DFT results

We ran GGA-PBEsol on ordered Ta0.5Nb0.5W (space group P2/m, monoclinic) and found that its heat of formation is -0.06 eV/atom. When SrCaAsBr (space group P4/mmm, tetragonal) is calculated with r²SCAN, the heat of formation is -1.77 eV/atom. When SnSi2Ge3 (space group Cm, monoclinic) (Cm order) is calculated with PET-OMat-S (machine-learned potential), the heat of formation is 0.07 eV/atom. When ScB3N4 (space group Cm, monoclinic) is calculated with GGA-PBE (remark: doubtful: it includes the strain energy of another functional's geometry), the heat of formation is -0.97 eV/atom. When GeSi4C4Sn (space group P3m1) is calculated with SevenNet-0 (machine-learned potential), the heat of formation is 0.22 eV/atom. We ran GGA-PBE on Na2MgPb (space group P63/mmc, hexagonal) and found that its heat of formation is -0.15 eV/atom. We ran DFT-LDA on ordered GaTe0.25Se0.5S0.25 (space group P3m1, trigonal) and found that its heat of formation is -0.52 eV/atom. When TlGaSeTe (space group Fmmm, orthorhombic) is calculated with GGA-PBE, the heat of formation is -0.46 eV/atom. We ran MACE-MPA-0+D3(BJ) (machine-learned potential) on LaScSi2O7 (space group C2) and found that its heat of formation is -3.41 eV/atom. We ran GGA-PBEsol on Sn2ScIn (space group Fm-3m, cubic) (remark: doubtful: it includes the strain energy of another functional's geometry) and found that its heat of formation is -0.10 eV/atom. We ran PET-OMAD-S (machine-learned potential) on BiInTa2Se8 (space group P2, monoclinic) (remark: doubtful: it includes the strain energy of another functional's geometry) and found that its heat of formation is -0.53 eV/atom. We ran r²SCAN on SnPtSSe3 (space group P3m1, trigonal) (remark: doubtful: it includes the strain energy of another functional's geometry) and found that its heat of formation is -0.43 eV/atom. We ran PET-OMAD-S (machine-learned potential) on Sc4In3N7 (space group R3m, rhombohedral) and found that its heat of formation is -1.11 eV/atom. When CuMnSe2 (space group P3m1, trigonal) is calculated with GGA-PBE, the heat of formation is -0.28 eV/atom. When AlTaC2 (space group P4/mmm, tetragonal) is calculated with MACE-MPA-0 (machine-learned potential), the heat of formation is -0.09 eV/atom. We ran GGA-PBEsol on ordered Ga0.75Al0.25Sb0.75As0.25 (space group Amm2, orthorhombic) (remark: doubtful: it includes the strain energy of another functional's geometry) and found that its heat of formation is -0.16 eV/atom.